Simulation summary

Li<sub>2</sub>NH<sub>3</sub>Te (space group P2<sub>1</sub>/c)
functional: G₀W₀@r2SCAN
calculated G₀W₀ gap: 4.53 eV

Co<sub>3</sub>SeS<sub>5</sub> (space group P2<sub>1</sub>)
functional: r²SCAN
formation enthalpy: -0.42 eV per atom

La<sub>11</sub>Se<sub>8</sub>S<sub>8</sub> (space group C2)
functional: r²SCAN
decomposition energy (negative if stable): 28 meV/atom
D(E<sub>F</sub>): 0.33 per eV per atom

CaK<sub>3</sub>HP<sub>2</sub>O<sub>8</sub> (space group C2/m)
functional: r²SCAN
net magnetization: 0.00 μB per atom

silver bismuth disulfide (AgBiS<sub>2</sub>) (space group P-3m1)
functional: r2SCAN+rVV10
D<sub>calc</sub>: 6.61 g/cc
decomposition energy (negative if stable): 58 meV/atom
atomisation energy per atom: 3.24 eV per atom
D(E<sub>F</sub>): 0.24 per eV per atom
experimental value: AgBiS2 (matildite, P-3m1): density = 6.9 g/cm³ (measured density)

ZrBaTeO<sub>6</sub> (space group P312), (11-22) facet
functional: r²SCAN
surface formation energy: 0.83 J/m²

In<sub>5</sub>Rh<sub>6</sub>Ta (space group P4/mmm), (1 1 3) facet
functional: RPBE
H adsorption energy (RPBE): -0.44 eV
S adsorption energy (RPBE): -1.86 eV
RPBE adsorption energy of H relative to that of S: 1.42 eV

Pd<sub>7</sub>BaClF<sub>15</sub> (space group Pm)
functional: r2SCAN0
D<sub>calc</sub>: 5.46 g/cc
decomposition energy (negative if stable): 54 meV/atom

silver(I) iodide (AgI) (space group Fm-3m), (3 1 1) facet
functional: r2SCAN+rVV10
remark: perhaps lowered by a distortion
surface formation energy: 0.28 J/m²

UNiBaKO<sub>6</sub> (space group P4/nmm)
functional: r²SCAN
D<sub>calc</sub>: 6.92 g/cc
decomposition energy (negative if stable): 56 meV/atom
atomisation energy per atom: 5.59 eV per atom

Hf2Zr3N4 (space group P-3m1), (10-12) surface
functional: r²SCAN
surface formation energy: 1.92 J/m²

Cu<sub>2</sub>Ba<sub>2</sub>O<sub>3</sub> (space group C2/m)
functional: r²SCAN
bulk modulus B: 52 GPa

RbKHfO<sub>4</sub> (space group P2<sub>1</sub>/c)
functional: r²SCAN
bulk modulus B: 43 GPa

wurtzite-derived zinc antimony nitride
functional: the study of doping limits (r2SCAN+rVV10, against HSE06's band edges)
p-type pinning level E<sub>pin</sub> − E<sub>VBM</sub>: 0.84 eV
n-type doping limit (E<sub>CBM</sub> − E<sub>F</sub>): -0.89 eV

LaMg2Ru3Si3 (space group P4/nmm)
functional: r²SCAN
net magnetization: 0.00 μB per atom

Hf<sub>5</sub>Si<sub>3</sub>N (space group P6<sub>3</sub>/mcm)
functional: r²SCAN
D<sub>calc</sub>: 11.30 g/cc
decomposition energy (negative if stable): -15 meV/atom
atomisation energy per atom: 6.72 eV per atom
D(E<sub>F</sub>): 0.30 per eV per atom

GdCeO<sub>3</sub>F (space group Cmme)
functional: r²SCAN
net magnetization: 0.00 μB per atom

La3BiO6 (space group R-3)
functional: r2SCAN+rVV10
bulk modulus B: 123 GPa

Ba₈Ga₄HfTiTe₂O₂₄ (space group R3̄m, No. 166)
functional: r²SCAN
formation enthalpy: -2.66 eV per atom

V<sub>4</sub>Al<sub>2</sub>O<sub>9</sub> (space group P-3c1), (01-12) facet
functional: r²SCAN
remark: on (01−12), next to O and V
r²SCAN barrier height E<sub>b</sub> for dissociative chemisorption of gaseous H<sub>2</sub>: 0.37 eV
activation barrier E<sub>a</sub> for H<sub>2</sub>(ads) dissociation calculated with the r2SCAN functional: 0.67 eV
r²SCAN transition state energy for dissociative chemisorption of H<sub>2</sub>: 0.37 eV
r2SCAN dissociative adsorption energy of H<sub>2</sub> (adjacent fragments): 0.14 eV

TiMnLi<sub>2</sub>O<sub>4</sub> (space group P4<sub>1</sub>22)
functional: r2SCANh
formation enthalpy: -2.64 eV per atom

PbRa<sub>2</sub>O<sub>4</sub> (space group I4/mmm)
functional: HSE
volume per atom: 18.5 Å³ per atom

Au3Ti6N4 (space group P-31m), (0001) surface
functional: r²SCAN
surface formation energy: 1.01 J/m²

Ir<sub>2</sub>Os (space group P-3m1)
functional: r2SCAN+rVV10
formation enthalpy: 0.01 eV per atom